Computed values

the reaction MoH2Cp2* + H* → MoHCp2* + H2* on Mo(111) was studied in RPBE//rev-vdW-DF2 (remark: an adsorbate's ring lies on the surface, and has nearly left its metal; the barrier may be far too high, as the path may not begin at the reactant's lowest pose), where its activation barrier from the separately adsorbed reactants equals 2.66 eV.
Within rev-vdW-DF2, the reaction (CH3)2NNH2* + O* → CH3N(CH2)NH2* + OH* on Ru(0001) precovered with 9.8 O per nm² (1.02 nm² cell) (remark: this method missed its lab check on clean surfaces' barriers) is found to have an activation barrier from the separately adsorbed reactants of 1.24 eV and an energy of the transition state less that on the clean surface, both relative to the gas of 0.60 eV.